Simulation summary

[optB88-vdW] AuTlAsCl [P3m1], at 2 GPa: electronic density of states near the Fermi level (within about 0.2 eV) = 0.644 states/eV per atom
[PW91] PbHfH6 [R-3m], in the BaHfH6 lattice: electronic density of states near the Fermi level (within about 0.2 eV) = 0.265 states/eV per atom
[GGA-PBE] V2Ta3C5 [C2/m]: electronic density of states near the Fermi level (within about 0.2 eV) = 0.492 states/eV per atom
[GGA-PBE] FeIr2Sn3 [Cmmm], in the FeCo2Sn3 lattice: electronic density of states near the Fermi level (within about 0.2 eV) = 0.757 states/eV per atom, spin polarization near EF = -62.25 %, largest local magnetic moment (spin contribution) = 1.918 μB
[r²SCAN] NbTi2MoN4 [P4/mmm], at p = 8 GPa: electronic density of states near the Fermi level (within about 0.2 eV) = 0.503 states/eV per atom
[GGA-PBE] CdPbSn [Fmmm]: electronic density of states near the Fermi level (within about 0.2 eV) = 0.444 states/eV per atom
[PBE+D3(BJ)] TaWSe2Te2 [P-6m2]: electronic density of states near the Fermi level (within about 0.2 eV) = 0.829 states/eV per atom
[r2SCAN+rVV10] NaCu4Se3 [P4/mmm]: electronic density of states near the Fermi level (within about 0.2 eV) = 0.370 states/eV per atom
[GGA-PBEsol] Nb2Mo5 [Fmmm], uniaxial [100] strain of +2%, laterally clamped: electronic density of states near the Fermi level (within about 0.2 eV) = 0.536 states/eV per atom, energy relative to the unstrained structure = 7.741 meV/atom, uniaxial stress (+ tensile, − compressive) = 8.255 GPa
[GGA-PBEsol] CoCu3Al3 [Imm2], +2.25% biaxial strain in the (100) plane: electronic density of states near the Fermi level (within about 0.2 eV) = 0.392 states/eV per atom, energy relative to the unstrained structure = 7.614 meV/atom
[DFT-LDA] IrCoAl2 [P4/mmm], uniaxial strain ε = +1.6% along [100]: electronic density of states near the Fermi level (within about 0.2 eV) = 0.371 states/eV per atom, average electron speed at the Fermi level = 3.489 10⁵ m/s, largest local magnetic moment (spin contribution) = 0.000 μB
[WC] FePdNi [Imm2]: electronic density of states near the Fermi level (within about 0.2 eV) = 0.719 states/eV per atom, average electron speed at the Fermi level = 3.775 10⁵ m/s, spin polarization near EF = -55.46 %, largest local magnetic moment (spin contribution) = 2.868 μB
[DFT-LDA] ZrCo2 [Fd-3m], (001)-plane biaxial strain: +0.5%: electronic density of states near the Fermi level (within about 0.2 eV) = 1.249 states/eV per atom
[GGA-PBE] Nb4C3N [Pm-3m] (remark: doubtful): electronic density of states near the Fermi level (within about 0.2 eV) = 0.381 states/eV per atom
[GGA-PBE] TaVN2 [P-6m2] (remark: doubtful): electronic density of states near the Fermi level (within about 0.2 eV) = 0.087 states/eV per atom
[LAK] CuSbF4 [Cmmm], at p = 12 GPa (remark: doubtful): electronic density of states near the Fermi level (within about 0.2 eV) = 0.437 states/eV per atom